DFT results

Task: estimate the r2SCAN result for the recoil ejection of HfF3 from the surface of clean amorphous HfO2 after addition of HF at 15.1 nm⁻² (kick along the outward normal to the group HfF3 as a whole, which has 3 Hf-F bonds to the surface and whose Hf lies 1.54 Å below the highest atom, 1.19 nm² cell at 0 K) (remark: a learned potential made the glass).
Answer: mean length of its Hf-F bonds to the surface before the kick 2.07 Å, mean Hf-F bond length within the group before the kick 1.94 Å, group Bader charge q_Bader before recoil 0.64 e, pre-kick Bader charge of the kicked Hf 2.79 e and average Bader charge on the bonded F neighbours prior to recoil -0.75 e